Calculated properties

Formula, System, Functional, Remark, net Ru growth per cycle at 100 °C [atoms/nm²], net Ru growth per cycle at 200 °C [atoms/nm²]
"thermal ALD of Ru on Ru(10-11) from RuO4, then HCOOH", "doses: 10 Pa for 2 s then 100 Pa for 10 s, with 5 s purges", a mean-field microkinetic model on rev-vdW-DF2 (worse than guessing on published processes), "this model missed its lab check; no growth of Ru, with solid RuO2 favoured; that may be false, as this functional puts deposition too far uphill", 0.00, 0.00